[r2SCAN+rVV10] BaPt(CN)4·4H2O (C2/c): electron mass (along c) = 0.15 m_e, electron mass (along b) = 13 m_e, electron mass (normal to the bc plane) = 15 m_e
[r2SCAN meta-GGA] KAg5F8 (P1): electron mass (at 18° from [1−11]) = 4.3 m_e, electron mass (at 23° from [1−10]) = 29 m_e
[r2SCAN meta-GGA] Hf15SiO32 (P1): electron mass (at 23° from the normal to the bc plane) = 4.8 m_e, electron mass (at 17° from c) = 7.1 m_e, electron mass (at 19° from b) = 13 m_e
[r2SCAN meta-GGA] Na3PuO4(OH)2 (Fdd2): electron mass (along a) = 22 m_e
[r2SCAN meta-GGA] β-YF3-type YbF3: electron mass (along a) = 38 m_e
[r2SCAN meta-GGA] 14H-SiC: electron mass (in the ab plane) = 0.34 m_e; vs lab value: SiC (4H, P63mc): electron mass = 0.42 m_e (in the basal plane, 298 K)
[r2SCAN+rVV10] BiSbTe2S (R3m): electron mass (in the ab plane) = 0.11 m_e, electron mass (along c) = 0.20 m_e
[r2SCAN+rVV10] C11H21AuCl4N2 (Cmc21): electron mass (along c) = 1.0 m_e, electron mass (along a) = 2.2 m_e